1. monoclinic NaHf2VF11 (C2/m), oxygen at the fluorine position (site 1 of 5), 1 of 22 replaced: r2SCAN+D3(BJ) (remark: doubtful: it includes the strain energy of another functional's geometry) substitution energy 0.75 eV
2. trigonal Si3GeSn2 (P3m1), antimony at the tin position (site 1 of 4), 1 of 12 replaced: optPBE-vdW density of states within about 0.4 eV of the Fermi level 0.217 states/eV per atom
3. L12 Pd3Fe: PBEsol net moment 1.08 μB/atom; vs experimental value: saturation moment per atom = 1 μB (Cu3Au type, approximate value)
4. Ag5Cu4 (Fmm2): PET-OMat-S (machine-learned potential) bulk modulus 105 GPa